Calculated properties

According to r2SCAN+rVV10, Ba1 Be1 H1 P1 (P3m1) has a calculated direct band gap of 2.37 eV.